Simulation summary

Q: What does HSE12s give for a (100) slab of tetragonal Au3Cu (I4/mmm) (thickness t = 9.9 Å) (remark: doubtful: it includes the strain energy of another functional's geometry)?
A: The surface energy per unit area is 1.02 J/m^2.

Task: estimate the PBEsol result for a (110) slab of cubic ZrAuZn2 (Fm-3m) (thickness t = 9.0 Å).
Answer: surface energy per unit area 1.26 J/m^2

Q: What does PET-OMAD-S (machine-learned potential) give for a (110) slab of tetragonal CoB (cobalt monoboride) (I41/amd) (thickness t = 4.1 Å)?
A: The surface energy per unit area is 2.41 J/m^2.

Task: estimate the PBEsol result for a (110) slab of orthorhombic SrCaZnAs2 (Cmc21) (thickness t = 8.2 Å).
Answer: surface energy per unit area 0.99 J/m^2

Q: What does r2SCAN give for a (001) slab of orthorhombic In2BiTe (Cmcm) (thickness t = 15.3 Å)?
A: The surface energy per unit area is 0.23 J/m^2.

Q: What does r2SCAN give for a (001) slab of cubic CrAl12 (Im-3) (thickness t = 7.5 Å)?
A: The surface energy per unit area is 1.15 J/m^2.

Task: estimate the WC result for a (110) slab of tetragonal Nb3Ag2 (I4/mmm) (thickness t = 7.1 Å) (remark: doubtful: it includes the strain energy of another functional's geometry).
Answer: surface energy per unit area 1.99 J/m^2

Task: estimate the r2SCAN result for a (010) slab of monoclinic Sc2Pt2Ga3Al (Cm) (thickness t = 8.4 Å).
Answer: surface energy per unit area 1.65 J/m^2

Q: What does HSE06 give for the (0001) surface of Li2NiO2 (P-3m1) (14.8 Å film)?
A: The surface energy per unit area is 0.43 J/m^2.

Q: What does HISS give for the (110) surface of Tl2Cu2GeTe4 (Fmm2) (4.1 Å film) (remark: doubtful: it includes the strain energy of another functional's geometry)?
A: The surface energy per unit area is 0.23 J/m^2.

Q: What does PBEsol give for a (010) slab of orthorhombic IrPdSi2 (Pmc21) (thickness t = 6.1 Å)?
A: The surface energy per unit area is 2.13 J/m^2.

Task: estimate the PBEsol result for the (100) surface of Y3AsS2 (Immm) (5.9 Å film).
Answer: surface energy per unit area 1.29 J/m^2

Q: What does PBEsol give for a (001) slab of tetragonal yttrium dicarbide (I4/mmm) (thickness t = 12.3 Å)?
A: The surface energy per unit area is 1.17 J/m^2.

Task: estimate the PET-MAD-S 1.6 (machine-learned potential) result for a (100) slab of orthorhombic V5Mo (Cmmm) (thickness t = 4.2 Å).
Answer: surface energy per unit area 2.78 J/m^2

Task: estimate the r2SCAN result for the (110) surface of MoRh (P4/mmm) (9.6 Å film).
Answer: surface energy per unit area 3.08 J/m^2

Q: What does HISS+SOC give for the (010) surface of SrPt2InSb (P21/m) (9.0 Å film) (remark: doubtful: it includes the strain energy of another functional's geometry)?
A: The surface energy per unit area is 0.84 J/m^2.

Task: estimate the PBEsol result for a (11-20) slab of rhombohedral IrCo3Ni (R3m) (thickness t = 6.4 Å).
Answer: surface energy per unit area 2.73 J/m^2

Q: What does r2SCAN+rVV10+SOC give for a (110) slab of tetragonal IrPtGe4 (I41/amd) (thickness t = 8.4 Å) (remark: doubtful: it includes the strain energy of another functional's geometry)?
A: The surface energy per unit area is 1.29 J/m^2.

Q: What does r2SCAN give for a (001) slab of monoclinic Nb2VC2 (C2/m) (thickness t = 22.1 Å)?
A: The surface energy per unit area is 2.74 J/m^2.

Q: What does BEEF-vdW give for a (110) slab of half-Heusler TiRhSb (thickness t = 4.3 Å)?
A: The surface energy per unit area is 1.41 J/m^2.

Task: estimate the r2SCAN result for the (001) surface of Ti4GaS8 (F-43m) (14.8 Å film).
Answer: surface energy per unit area 0.34 J/m^2

Q: What does r2SCAN give for a (001) slab of monoclinic NaAlSe2 (C2/m) (thickness t = 16.9 Å)?
A: The surface energy per unit area is 0.48 J/m^2.

Task: estimate the r2SCAN+rVV10 result for a (110) slab of tetragonal VRh (P4/mmm) (thickness t = 9.5 Å).
Answer: surface energy per unit area 3.09 J/m^2

Q: What does r2SCAN+SOC give for a (101) slab of tetragonal Sc3Pt2In (P4/mmm) (thickness t = 12.6 Å) (remark: doubtful: it includes the strain energy of another functional's geometry)?
A: The surface energy per unit area is 1.52 J/m^2.

Q: What does HSEsol give for a (10-10) slab of hexagonal BaO (barium oxide) (P63/mmc) (thickness t = 15.6 Å) (remark: doubtful: it includes the strain energy of another functional's geometry)?
A: The surface energy per unit area is 0.51 J/m^2.

Q: What does HSE06 give for a (100) slab of tetragonal ScPdAuAg (I-4m2) (thickness t = 8.0 Å) (remark: doubtful: it includes the strain energy of another functional's geometry)?
A: The surface energy per unit area is 1.36 J/m^2.

Q: What does r2SCAN+SOC give for a (100) slab of orthorhombic Nb2CuSi2 (Immm) (thickness t = 3.7 Å)?
A: The surface energy per unit area is 2.42 J/m^2.

Q: What does r2SCAN+SOC give for a (010) slab of monoclinic In2Al3P4Sb (Cm) (thickness t = 8.2 Å) (remark: doubtful: it includes the strain energy of another functional's geometry)?
A: The surface energy per unit area is 0.74 J/m^2.

Task: estimate the vdW-DF2 result for the (110) surface of ScPdIn2 (C2/m) (11.2 Å film) (remark: doubtful: it includes the strain energy of another functional's geometry).
Answer: surface energy per unit area 0.65 J/m^2

Task: estimate the r2SCAN+SOC result for a (11-20) slab of trigonal ScCuSe2 (P3m1) (thickness t = 3.9 Å) (remark: doubtful: it includes the strain energy of another functional's geometry).
Answer: surface energy per unit area 0.44 J/m^2

Q: What does GAM give for the (100) surface of U2Co2Al (P4/mbm) (10.5 Å film) (remark: doubtful: it includes the strain energy of another functional's geometry)?
A: The surface energy per unit area is 1.88 J/m^2.

Q: What does N12 give for a (010) slab of monoclinic SbGaS2Te (Cc) (thickness t = 18.6 Å) (remark: doubtful: it includes the strain energy of another functional's geometry)?
A: The surface energy per unit area is 0.01 J/m^2.